Si0.5Ge0.5(100) with OH-terminated Si and H-terminated Ge on every dimer, on alternate sides of the row, reaction O-H* + Ti(NMe2)4 → O-Ti(NMe2)3* + HNMe2 (first ligand exchange), 1.22 nm² supercell by RPBE//r2SCAN+rVV10 (remark: not checked against measurements; one random arrangement of the alloy) → adsorption energy before reaction (negative if bound) 0.36 eV, reaction energy (from the separated reactants to the separated products) -0.72 eV, reaction energy (from the separated reactants to the adsorbed products, before desorption) 0.06 eV, desorption energy of the gaseous product -0.78 eV
gas-phase complex formed between InCl3 and CH3C(O)OH before protolysis releases HCl and leaves In(CH3C(O)O)Cl2, calculated as a singlet by ωB97X-D3(BJ) → In-Cl distance (bond that the reaction breaks) 2.36 Å, In-Cl Mayer bond order (bond that the reaction breaks) 0.82, H-O distance (bond that the reaction breaks) 0.99 Å, H-O Mayer bond order (bond that the reaction breaks) 0.87, In-O distance (bond that the reaction forms) 2.20 Å, In-O Mayer bond order (bond that the reaction forms) 0.36
the aqueous cleavage of the Si-O bond of SiF3-OSi(OH)3 (a cluster model of SiO2) by water, 2 further explicit waters, in pure water, associative path by ωB97M-V/SMD//B3LYP-D4 (remark: this method missed its lab check) → gas-phase electronic part of the Gibbs energy barrier at 25 °C -13.8 kJ/mol, continuum solvation part of the Gibbs energy barrier at 25 °C -15.8 kJ/mol, zero-point part of the Gibbs energy barrier at 25 °C 12.1 kJ/mol, thermal enthalpy part of the Gibbs energy barrier at 25 °C -6.5 kJ/mol, entropic (-TΔS) part of the Gibbs energy barrier at 25 °C 58.3 kJ/mol
free-standing (101) slab of polar orthorhombic (Pca21) Hf0.5Zr0.5O2 with 8 cation layers, c-axis polarization, alternating hafnium and zirconium planes, HF uptake of 1 per 37 Å² per side by r2SCAN+rVV10 (remark: not checked against measurements; it may have no barrier to the lower form; only metastable) → mean cation Bader charge in cation layer 1 (counted from the polarization's positive face) 2.65 e, mean cation Bader charge in cation layer 2 (counted from the polarization's positive face) 2.66 e, mean cation Bader charge in cation layer 3 (counted from the polarization's positive face) 2.67 e, mean cation Bader charge in cation layer 4 (counted from the polarization's positive face) 2.67 e, mean cation Bader charge in cation layer 5 (counted from the polarization's positive face) 2.67 e, mean cation Bader charge in cation layer 6 (counted from the polarization's positive face) 2.68 e
gaseous B(CH2SiMe3)Cl2, name: dichloro(trimethylsilylmethyl)borane by binary-encounter-Bethe (BEB) theory on G0W0 levels//ωB97X-D3(BJ) (remark: not checked against measurements) → total electron-impact ionization cross section at 100 eV 23.3 Å², total electron-impact ionization cross section at 200 eV 18.0 Å², total electron-impact ionization cross section at 500 eV 10.3 Å², total electron-impact ionization cross section at 1000 eV 6.17 Å²
ZnInGaO4 [R3m], Y_Ga, ordered approximant, 1×10²⁶ neutral defects/m³ by HSE06 (partly with r2SCAN force constants) + T-matrix and Boltzmann transport (remark: the same calculation in r2SCAN missed its lab check; the real, disordered material conducts heat much less well) → mean phonon-defect scattering rate from the force-constant change alone (2 THz) 2.5 ns⁻¹
the reaction PF2O* → PFO* + F* on Co(0001) by optB88-vdW//rev-vdW-DF2 (remark: the same calculation in rev-vdW-DF2 missed its lab check) → activation barrier from the adsorbed reactant 0.96 eV
reaction Ta((CH3)3CN)(HN(CH3)2)(N(CH3)2)N* → Ta((CH3)3CN)(N(CH3)2)N* + HN(CH3)2* on N-terminated ε-TaN(10-11) by r2SCAN+rVV10//rev-vdW-DF2 (remark: the same calculation in rev-vdW-DF2 missed its lab check) → activation barrier from the adsorbed reactant 0.96 eV
isolated In adatom on single-layer MoSe2 by transition-state theory on PBEsol with r2SCAN+rVV10's prefactor (remark: the same calculation in r2SCAN+rVV10 missed its lab check on barriers) → rate per path of hopping in the easiest direction (25 °C) 3.2e+10 s⁻¹, rate per path of hopping in the easiest direction (100 °C) 7.4e+10 s⁻¹
hydrolytic Ti–N bond cleavage with H3O⁺ in acidic aqueous solution (oxidised titanium nitride surface modelled as a Ti(OH)3-NHTi(OH)3 cluster), 3 extra explicit H2O, [etchant] = 1 M, hydrolysis pathway by PBE0-D3(BJ)/SMD//B3LYP-D4 (remark: this method missed its lab check; includes the metal's uptake of water; the metal may hold too few waters; forms with a further bridge, which can be much lower, were left out) → Gibbs energy of the reactant complex relative to the separated reactants (25 °C) -31.3 kJ/mol, Gibbs energy of the product complex relative to the separated reactants (25 °C) -87.9 kJ/mol
solid Ru(C11H17)(C7H5F6) (C11H17 has SMILES CCc1c(C)c(C)[c-](C)c1C, C7H5F6 has SMILES C=C(C=C([CH2-])C(F)(F)F)C(F)(F)F), molecular lattice, space group P21, primitive-cell Z = 2 by rev-vdW-DF2 (remark: this method missed its lab check on differences between like compounds) → change in zero-point energy on sublimation -2.1 kJ/mol
CoSi2 [Fm-3m], added Sb atom, having replaced one Si by kick-out, that Si pushed off its site by r²SCAN (remark: not checked against measurements; a lower pair with a displaced host atom isn't counted; probably only metastable against splitting into two defects) → formation energy relative to that of Sb's most stable site (extreme Co-rich limit, where a native defect costs no energy) 1.97 eV, formation energy relative to that of Sb's most stable site (extreme Si-rich limit, where a native defect costs no energy) 1.51 eV, formation energy relative to that of Sb's most stable site (chemical potentials midway between their two extremes) 1.74 eV
Al(C2H5)F_ads → Al(C2H5)_ads + F_ads on aluminum-terminated NiAl(100) by optB88-vdW//rev-vdW-DF2 (remark: this method puts whole depositions too far uphill) → reaction energy (each species adsorbed separately) -0.40 eV
surface reaction SiHCl3_ad → SiCl3_ad + H_ad on Si-terminated WSi2(112) (tetragonal phase) in the presence of 14.5 coadsorbed F per nm², supercell area of 1.24 nm² by rev-vdW-DF2 (remark: this method missed its lab check on clean surfaces' barriers; the layer has a lower arrangement that the search missed; the surface itself rearranges; counts from the reactant's rearranged layer; may include a further rebuilding of the surface; the barrier may be too low, as DFT didn't follow the whole path) → energy of the transition state relative to the gas-phase reactant 1.36 eV
a-Ga-Zn-O (cation ratio Ga:Zn = 1:2), O atom (bonded to 2 Ga and 2 Zn; 3.29 Å from the defect) at interstitial H (charge +1; as a hydroxyl; nearest metals Zn at 2.5 Å, Zn at 2.5 Å, Zn at 2.5 Å, Zn at 2.8 Å and Zn at 2.8 Å) by r²SCAN (remark: not checked against measurements; a learned potential made the glass; without the cell's charged background, about 0.2 eV higher per unit of positive charge; with the core hole its sign may differ) → initial-state O 1s binding-energy shift (relative to its element's mean in the defect-free film) 0.32 eV, initial-state O 1s binding-energy shift (relative to the same atom without the defect) 0.37 eV
the aqueous cleavage of the Si-N bond of SiF3-N(SiH3)2 (a cluster model of silicon nitride) by water (helped by acetic acid), 3 further explicit waters, etchant at 1 mol/L, associative path by ωB97M-V/C-PCM//B3LYP-D4 (remark: this method missed its lab check; the change with temperature is unreliable; ωB97M-V's Si-N barriers are far below those from measured etch rates) → log10 of the Eyring rate per bond in s⁻¹ (80 °C, 1 mol/L of etchant) 4.7
atomic N adsorbed on diamond(111), with one H on each top C atom, coverage 1.14 per nm², reacted: NH (with H from the surface, on C) by HSE06-D3//r2SCAN+rVV10 (remark: not checked against measurements; other products may be lower) → reactive adsorption energy from the gas (negative if exothermic) -2.84 eV
amorphous multicomponent oxide with In, Ga and Zn cations in a mole ratio of 5:1:6, O atom (bonded to 1 In, 1 Ga and 2 Zn; to 1 In, 1 Ga and 1 Zn without the defect; 2.50 Å from the defect) at an O vacancy (charge +2; the missing O was bonded to 4 Zn; nearest metals Zn at 2.0 Å, Zn at 2.1 Å, Zn at 2.1 Å, Zn at 2.3 Å and Ga at 3.3 Å) by r²SCAN (remark: not checked against measurements; a learned potential made the glass; without the cell's charged background, about 0.2 eV higher per unit of positive charge; with the core hole its sign may differ) → initial-state O 1s binding-energy shift (relative to its element's mean in the defect-free film) 0.75 eV, initial-state O 1s binding-energy shift (relative to the same atom without the defect) 0.32 eV
beta-Si3N4 [P63/m], interstitial Au, charge +1, no free-carrier scattering, 1e20 defects/cm³, averaged over directions by r2SCAN + T-matrix and Boltzmann transport (remark: this method missed its lab check on dopants that give free carriers; the defect's scattering is probably a little low; this method makes the pure crystal's conductivity far too high) → lattice thermal conductivity at 300 K (free paths limited by boundaries to 20 nm) 22.6 W/(m K), lattice thermal conductivity at 300 K (free paths limited by boundaries to 100 nm) 53.0 W/(m K), lattice thermal conductivity at 300 K (free paths limited by boundaries to 1000 nm) 91.6 W/(m K)
WC [P-6m2], S trapped at a vacancy of C, S next to 6 W and 8 C by r²SCAN (remark: rough, from a coarse k-mesh) → relaxation volume 7.4 Å³
a-In-Ga-O (cation ratio In:Ga = 1:5), Ga atom (bonded to 4 O; 3.50 Å from the defect) at interstitial H (charge -1; as H on metal; nearest metals Ga at 1.6 Å, Ga at 2.9 Å, In at 3.4 Å, In at 3.4 Å and Ga at 3.5 Å) by r²SCAN (remark: such values missed their lab check; a learned potential made the glass; usually not the lowest form at this charge) → quadrupole coupling C_Q of ⁷¹Ga 12.3 MHz, field-gradient asymmetry η 0.65
amorphous multicomponent oxide with In, Ga and Zn cations in a mole ratio of 3:2:1, In atom (bonded to 6 O; 3.49 Å from the defect) at an O vacancy holding one H (charge -1; as H on metal; the missing O was bonded to 2 In and 1 Ga; nearest metals In at 1.9 Å, In at 2.1 Å, Ga at 2.4 Å, Ga at 3.3 Å and Ga at 3.4 Å) by LAK on r2SCAN geometries (remark: such values missed their lab check, which had only other elements; a learned potential made the glass; it may ionize in a larger cell; metals trap two of the electrons, and in HSE06 such forms are almost never as stable as charge +1) → quadrupole coupling C_Q of ¹¹⁵In -294 MHz
Ru [P6_3/mmc], ordered alloy with Sb substituting for 1 of 16 Ru atoms, neutral Ru15Sb supercell, space group P-6m2, uniaxial tension along [0001], all other stress components relaxed by r²SCAN (remark: run without spin, though a magnetic state lies lower at the highest stress) → transverse strain (perpendicular to the load and to [2-1-10], at 10.9% tensile strain) -2.0 %, transverse strain (perpendicular to the load and to [2-1-10], at 12.5% tensile strain) -2.3 %
the reaction Al(hfac)(CH3)2* → Al(hfac)(CH3)* + CH3* on Rh(100), hfac: hexafluoroacetylacetonate by rev-vdW-DF2 → Al-C distance in the transition state (breaking bond) 2.77 Å, magnitude of the transition state's imaginary frequency (rigid slab) 90 cm-1, net Bader charge on the adsorbate in the transition state -0.07 e, zero-point correction to the forward barrier -0.03 eV